DFT results

Formula, Symmetry, Functional, Modulus of rigidity (Hill average) [GPa], Hill-averaged Young's modulus [GPa], Elastic tensor component C11 [GPa], Elastic tensor component C12 [GPa], Elastic tensor component C13 [GPa], Elastic tensor component C33 [GPa]
Sc₃Pd₂GaSn₃, P-6, MACE-MPA-0 (machine-learned potential), 35.92, 94.88, 137.7, 62.85, 71.81, 109.3